Computed values

r2SCAN + spin-orbit coupling gives conduction-band electrons in pyrite-type zinc diselenide in Pa-3 (remark: The undoped crystal's own electrons and holes change the coefficient by 10 μV/K or more up to 10¹⁸ per cm³ at 900 K, and the second set's often at heavier doping and lower temperature too. Those values hang on the gap, and on giving electrons and holes the same relaxation time. r2SCAN usually makes a gap too narrow. HSE06 gives these bands a gap of 1.64 eV) a thermopower at 300 K for a doping level of 1e+18 cm⁻³ of -573 μV K⁻¹, a thermopower at 300 K for a doping level of 1e+19 cm⁻³ of -376 μV K⁻¹, a thermopower at 300 K for a doping level of 1e+20 cm⁻³ of -189 μV K⁻¹ and a thermopower at 300 K for a doping level of 1e+21 cm⁻³ of -60 μV K⁻¹.